Computed values

compound  symmetry  system  method  result
Sn3Cu  #12  -  DFT-PBE  density of states within about 0.2 eV of the Fermi level 0.432 states/eV per atom
PbBi5  P-62m  at 4.5 GPa  PBE+D3  volume 29.2 Å³/atom